Calculated properties

| Formula | Symmetry | Functional | Effective hole mass parallel to b [mₑ] | Hole effective mass along the c axis [mₑ] | Hole effective mass along [100] [mₑ] |
|---|---|---|---|---|---|
| PdSnS | Pca2<sub>1</sub> | r2SCAN meta-GGA | 0.31 | 0.75 | 0.90 |